Computed values

ωB97M-V//r²SCAN+rVV10 gives the reaction Mo(CO)6 → Mo(CO)5* + CO at a full inhibitor layer of methanesulfonic acid (bound by MeSO3H + OH* → CH3SO3* + H2O; 3.6 per nm²), less one molecule per cell, on amorphous Al2O3 with 7.2 OH/nm² (1.11 nm² supercell) (remark: not checked against measurements; one patch of a glass that a learned potential made; the slab has a lower form) a reaction energy to the adsorbed products, relative to the separated reactants of 0.94 eV and an energy of the separated products relative to the separated reactants of 1.07 eV.

r²SCAN-D4//ωB97X-D3(BJ) predicts that the gas-phase dissociative ionization e⁻ + InMe2(OtBu) → InMe2⁺ + OtBu + 2 e⁻ (remark: not checked against measurements) has a minimum energy thermochemically required for the reaction at 0 K of 9.16 eV.